An isolated sheet of PtS2Se2Sn was studied in PBE0@PBE, where its computed electronic band gap equals 2.30 eV. MgZn4S4Se [R3m] (-0.75% uniaxial strain along [1-100]) was studied in LDA, where its conduction-band effective mass equals 0.17 m0. BaHfS2 [R3m] was studied in PBEsol, where its formation energy equals -1.18 eV/atom. Within PBE, FeCoZnSi [F-43m] is found to have an atomic volume of 12.1 Å³/atom. Within PBE, W4MoN5 [Amm2] (+2% uniaxial strain along [010]) is found to have an atomic volume of 10.5 Å³/atom. Within PBE, BaLu2Zr [P-6m2] is found to have a DOS near EF (about ±0.2 eV) of 1.183 states/eV per atom and an average band velocity magnitude at EF of 2.580 10⁵ m/s. Within PBEsol, C4Ge2PbSi5 [P3m1] is found to have a formation energy of 0.42 eV/atom. Measurements on SZn (F-43m) find a band gap of 3.54 eV (zincblende, 300 K, direct). cubic SZn was studied in GW (G0W0@PBE), where its computed lowest direct bandgap equals 3.387 eV. Within HSE06@PBE, CdMg6O8Zn [P2/m] is found to have a computed lowest direct bandgap of 4.410 eV. Within PET-OMAD-S (machine-learned potential), an isolated sheet of OSn (+4.8% uniaxial strain along the shortest lattice vector) (remark: without LO-TO splitting) is found to have a highest Γ-point phonon frequency of 472 cm-1. In experiments on BBe2F2KO3 (R32), the refractive index is 1.472 (single crystal, at 589.3 nm, in the basal plane, oil immersion) and the size of the birefringence is 0.08 (single crystal, at 200 nm). Within PBE, KBBF (BBe2F2KO3) is found to have a frequency of the lowest Γ-point optical mode (negative values denote imaginary frequencies) of 80.20 cm-1, a relative permittivity εr (electronic contribution, averaged over directions) of 2.159, a directionally averaged long-wavelength refractive index of 1.470 and an optical birefringence (extraordinary minus ordinary) of -0.091. BaFe2I2P2 [Immm] was studied in r2SCAN (remark: doubtful: the cells may differ in a second way, such as a distortion that only some of them made, so their differences needn't come from the stated change), where its magnetization M equals 0.39 μB/atom. AsIn [P4/mmm] was studied in PBEsol (remark: doubtful), where its DOS near EF (about ±0.2 eV) equals 0.439 states/eV per atom and its average band velocity magnitude at EF equals 12.12 10⁵ m/s. When unstrained Fe (Fe I, Im-3m) is measured, the density is 7.84 g/cm³. Fe [Im-3m] (-1.6% biaxial strain parallel to (001)) was studied in LDA, where its volumetric mass density equals 9.023 g/cc, its mean nearest-neighbour distance equals 2.373 Å, its shortest Fe–neighbor distance in the first coordination shell equals 2.373 Å, its longest center-to-vertex distance in the Fe coordination polyhedron equals 2.373 Å and its strain component in the direction normal to (001) equals 1.928 %. Within rev-vdW-DF2, an isolated sheet of ClHfIP2Zr is found to have an E_vac − E_VBM of 5.73 eV. AsBPTl [R3m] (-1% biaxial strain parallel to (11-20)) was studied in PBEsol, where its computed electronic band gap equals 0.00 eV.